First-principles data

## CaBiO₂Cl [P2₁/m, #11]
r²SCAN results
first-neighbor distance r(Bi–O): 2.08 Å
first-neighbor distance r(Ca–O): 2.30 Å
first-neighbor distance r(Ca–Cl): 2.80 Å

## Sr₅Ti₅O₁₃ [P-1, #2]
r2SCAN+U results
first-neighbor distance r(Ti–O): 1.85 Å
first-neighbor distance r(Sr–O): 2.55 Å

## Ag₂CuF₆ [P2₁/c, #14]
r²SCAN results
first-neighbor distance r(Cu–F): 1.88 Å
first-neighbor distance r(Ag–F): 2.12 Å

## thallium bismuth disulfide [R-3m, #166]
r2SCAN+rVV10 results
first-neighbor distance r(Bi–S): 2.84 Å
first-neighbor distance r(Tl–S): 3.17 Å

## RbSrPO4 [Pnma]
r²SCAN results
first-neighbor distance r(P–O): 1.54 Å
first-neighbor distance r(Sr–O): 2.58 Å
first-neighbor distance r(Rb–O): 2.77 Å

## Li₄Y₃BiSe₈ [R-3m, #166]
r²SCAN results
first-neighbor distance r(Li–Se): 2.82 Å
first-neighbor distance r(Y–Se): 2.87 Å
first-neighbor distance r(Bi–Se): 2.91 Å

## Sc₅NCl₈ [C2/m, #12]
r²SCAN results
first-neighbor distance r(Sc–N): 2.17 Å
first-neighbor distance r(Sc–Cl): 2.53 Å

## BiRh3O6 [Cmmm]
r²SCAN results
first-neighbor distance r(Rh–O): 1.97 Å
first-neighbor distance r(Bi–O): 2.33 Å

## Zr(SeO3)2 [P21/c]
r²SCAN results
first-neighbor distance r(Se–O): 1.69 Å
first-neighbor distance r(Zr–O): 2.06 Å

## ZrMoO₄ [I4₁/amd, #141]
r2SCAN+U results
first-neighbor distance r(Mo–O): 2.16 Å
first-neighbor distance r(Zr–O): 2.19 Å

## RbEuO₂ [R-3m, #166]
r²SCAN results
first-neighbor distance r(Eu–O): 2.37 Å
first-neighbor distance r(Rb–O): 2.94 Å

## LaCrSbO₆ [Cc, #9]
r2SCAN+U results
first-neighbor distance r(Cr–O): 1.84 Å
first-neighbor distance r(Sb–O): 1.96 Å
first-neighbor distance r(La–O): 2.41 Å

## ZnBeSi₂N₄ [I-4, #82]
r²SCAN results
first-neighbor distance r(Si–N): 1.74 Å
first-neighbor distance r(Be–N): 1.82 Å
first-neighbor distance r(Zn–N): 1.98 Å

## NaZr₂TiF₁₁ [C2/m, #12]
r2SCAN+U results
first-neighbor distance r(Zr–F): 1.96 Å
first-neighbor distance r(Ti–F): 2.10 Å
first-neighbor distance r(Na–F): 2.21 Å

## hexagonal beta-cuprous thiocyanate
r²SCAN results
first-neighbor distance r(C–N): 1.16 Å
first-neighbor distance r(C–S): 1.66 Å
first-neighbor distance r(Cu–N): 1.88 Å

## Mn₄P₆N₁₂S [I-43m, #217]
r²SCAN results
first-neighbor distance r(P–N): 1.63 Å
first-neighbor distance r(Mn–N): 2.11 Å
first-neighbor distance r(Mn–S): 2.40 Å

## Sc₂GeO₅ [C2/c, #15]
r²SCAN results
first-neighbor distance r(Ge–O): 1.73 Å
first-neighbor distance r(Sc–O): 1.99 Å

## double perovskite Ca₂FeReO₆
r2SCAN+U results
first-neighbor distance r(Re–O): 1.88 Å
first-neighbor distance r(Fe–O): 2.02 Å
first-neighbor distance r(Ca–O): 2.33 Å

## ZnMnCr₄S₈ [F-43m, #216]
r²SCAN results
first-neighbor distance r(Zn–S): 2.35 Å
first-neighbor distance r(Mn–S): 2.37 Å
first-neighbor distance r(Cr–S): 2.40 Å

## cementite-type Pd₃P
r²SCAN results
first-neighbor distance r(Pd–P): 2.31 Å

## H-neodymium borate
r²SCAN results
first-neighbor distance r(B–O): 1.35 Å
first-neighbor distance r(Nd–O): 2.33 Å

## hexagonal lithium manganese borate
r2SCAN+U results
first-neighbor distance r(B–O): 1.38 Å
first-neighbor distance r(Li–O): 1.93 Å
first-neighbor distance r(Mn–O): 2.08 Å

## Mg₃WO₆ [P2₁/c, #14]
r²SCAN results
first-neighbor distance r(W–O): 1.90 Å
first-neighbor distance r(Mg–O): 2.00 Å

## LuCu₆O₈ [Fm-3m, #225]
r²SCAN results
first-neighbor distance r(Cu–O): 1.91 Å
first-neighbor distance r(Lu–O): 2.28 Å

## Sc₅As₄S [Immm, #71]
r²SCAN results
first-neighbor distance r(Sc–As): 2.69 Å
first-neighbor distance r(Sc–S): 2.71 Å

## BaGa₂H₂ [P-3m1, #164]
r²SCAN results
first-neighbor distance r(Ga–H): 1.67 Å
first-neighbor distance r(Ba–H): 2.69 Å

## Eu₂Mg₃H₁₀ [C2/m, #12]
r²SCAN results
first-neighbor distance r(Mg–H): 1.85 Å
first-neighbor distance r(Eu–H): 2.42 Å

## PuSbTe [P4/nmm, #129]
r2SCAN+rVV10 results
nearest-neighbour Sb–Sb distance: 3.06 Å
first-neighbor distance r(Pu–Te): 3.16 Å

## Na6MnS4 [P63mc]
r²SCAN results
first-neighbor distance r(Mn–S): 2.40 Å
first-neighbor distance r(Na–S): 2.73 Å

## Sr₂NbO₄ [I4/mmm, #139]
r²SCAN results
first-neighbor distance r(Nb–O): 2.00 Å
first-neighbor distance r(Sr–O): 2.42 Å

## ScSnNbO₆ [P4₂nm, #102]
r²SCAN results
first-neighbor distance r(Nb–O): 1.96 Å
first-neighbor distance r(Sn–O): 2.06 Å
first-neighbor distance r(Sc–O): 2.10 Å

## Ca₃SiO [Imma, #74]
r²SCAN results
first-neighbor distance r(Ca–O): 2.36 Å
first-neighbor distance r(Ca–Si): 3.09 Å